Calculated properties

compound	space group	functional	result
triclinic WSeBr2I2	P1, triclinic	MS-B86bl	calculated smallest direct gap 0.787 eV
Mn2IrCo2PtAl2	P-4m2	DFT-HSE06	calculated band gap 0.00 eV